## La2RhGa3 (Cm)
r2SCAN results
n(Ga 4s) per atom summed over filled states: 1.1
centroid of the occupied Ga 4s PDOS (EF = 0): -6.32 eV
n(Ga 4p) per atom summed over filled states: 2.0
centroid of the occupied Ga 4p PDOS (EF = 0): -2.48 eV

## SrCa3S4 (P4/mmm)
r2SCAN results
n(S 3p) per atom summed over filled states: 5.5
occupied S 3p band center relative to the valence band maximum: -1.32 eV

## tetragonal V4Mn5Zn intermetallic (P4/mmm, tetragonal)
r2SCAN results
n(V 3d) per atom summed over filled states: 3.9
centroid of the occupied V 3d PDOS (EF = 0): -1.79 eV
n(Mn 3d) per atom summed over filled states: 5.8
centroid of the occupied Mn 3d PDOS (EF = 0): -2.58 eV
n(Zn 3d) per atom summed over filled states: 9.9
centroid of the occupied Zn 3d PDOS (EF = 0): -7.58 eV

## monoclinic TlHfH2Cl8 (C2/m, monoclinic)
r²SCAN+rVV10 results
n(Tl 6s) per atom summed over filled states: 1.5
centroid of the occupied Tl 6s PDOS (EF = 0): -4.40 eV
n(Tl 6p) per atom summed over filled states: 1.0
n(Hf 5d) per atom summed over filled states: 2.4
n(H 1s) per atom summed over filled states: 0.5
centroid of the occupied H 1s PDOS (EF = 0): -6.22 eV

## ScInWO6 (P-31c)
r2SCAN results
n(Sc 3d) per atom summed over filled states: 1.2
occupied Sc 3d band center relative to the valence band maximum: -2.56 eV
n(In 5s) per atom summed over filled states: 0.5
occupied In 5s band center relative to the valence band maximum: -5.07 eV
n(In 5p) per atom summed over filled states: 0.7
occupied In 5p band center relative to the valence band maximum: -3.56 eV

## monoclinic Ca2Pt2Sn intermetallic (C2/c, monoclinic)
r2SCAN results
n(Pt 5d) per atom summed over filled states: 9.3
centroid of the occupied Pt 5d PDOS (EF = 0): -3.37 eV
n(Sn 5s) per atom summed over filled states: 1.6
centroid of the occupied Sn 5s PDOS (EF = 0): -7.78 eV
n(Sn 5p) per atom summed over filled states: 3.3
centroid of the occupied Sn 5p PDOS (EF = 0): -3.11 eV

## tetragonal Nb2Pd9Ga intermetallic (P4/mmm, tetragonal)
r2SCAN results
n(Ga 4p) per atom summed over filled states: 2.1
centroid of the occupied Ga 4p PDOS (EF = 0): -4.16 eV

## orthorhombic thallium manganese vanadium selenide (TlMnVSe3) (Cmcm, orthorhombic)
r2SCAN results
n(Tl 6s) per atom summed over filled states: 1.9
centroid of the occupied Tl 6s PDOS (EF = 0): -5.06 eV
n(Tl 6p) per atom summed over filled states: 1.0
n(Mn 3d) per atom summed over filled states: 5.4
centroid of the occupied Mn 3d PDOS (EF = 0): -2.91 eV
n(V 3d) per atom summed over filled states: 3.7

## monoclinic BaCmCl5 (C2/c, monoclinic)
r²SCAN+rVV10 results
n(Ba 5p) per atom summed over filled states: 6.0
occupied Ba 5p band center relative to the valence band maximum: -11.18 eV
Cm 6d electron count per atom (filled states): 1.7
Cm 5f electron count per atom (filled states): 7.1
occupied Cm 5f band center relative to the VBM: -1.62 eV
n(Cl 3p) per atom summed over filled states: 5.5

## orthorhombic AgP4N7 (Pmn2_1, orthorhombic)
r2SCAN results
n(Ag 4d) per atom summed over filled states: 10
occupied Ag 4d band center relative to the valence band maximum: -1.47 eV
n(P 3p) per atom summed over filled states: 1.5
occupied P 3p band center relative to the valence band maximum: -7.24 eV
n(N 2p) per atom summed over filled states: 4.3
occupied N 2p band center relative to the valence band maximum: -4.02 eV

## monoclinic C15H12ClN5O (P2_1, monoclinic)
r²SCAN+rVV10 results
n(N 2p) per atom summed over filled states: 3.3
occupied N 2p band center relative to the valence band maximum: -4.73 eV
n(Cl 3p) per atom summed over filled states: 5.1
occupied Cl 3p band center relative to the valence band maximum: -3.10 eV

## monoclinic VPd8In2 intermetallic (C2/m, monoclinic)
r2SCAN results
n(V 3d) per atom summed over filled states: 3.6
centroid of the occupied V 3d PDOS (EF = 0): -1.83 eV
n(Pd 4d) per atom summed over filled states: 9.3
centroid of the occupied Pd 4d PDOS (EF = 0): -2.82 eV
n(In 5s) per atom summed over filled states: 1.1
centroid of the occupied In 5s PDOS (EF = 0): -6.40 eV